* tetragonal Al₁₅AuCu₄La₅(1110) (I4mm, tetragonal), Cu₄Au-terminated, with La₅Al₁₀ beneath: r2SCAN electron work function 3.8 eV
* tetragonal CuPt₃La₂Si₄(001) (P-4m2, tetragonal), La-terminated, with Si beneath: r2SCAN electron work function 2.2 eV
* tetragonal MnCuTeO₆(110) (P4₂nm, tetragonal), terminated by 3 O, with Cu₂Mn₂Te₂O₆ beneath: r2SCAN electron work function 6.8 eV
* tetragonal Sn₃Rh₄YSr₂(100) (P-4m2, tetragonal), SrYRh₂Sn-terminated, with SrRh₂Sn₂ beneath: r2SCAN electron work function 3.3 eV
* rhombohedral GeVO₂(10-11) (R-3m, rhombohedral), O-terminated, with V beneath: r2SCAN electron work function 5.0 eV
* orthorhombic Zn₂CoLa(100) (Cmcm, orthorhombic), Zn2CoLa-terminated, with Zn2CoLa beneath: r2SCAN electron work function 3.4 eV
* monoclinic Sn₃AuSr₃(010) (C2/m, monoclinic), Sn3AuSr3-terminated, with Sn3AuSr3 beneath: r2SCAN electron work function 3.3 eV
* B2 ZnMn(111) (Pm-3m, cubic), Zn-terminated, with Mn beneath: r2SCAN electron work function 4.4 eV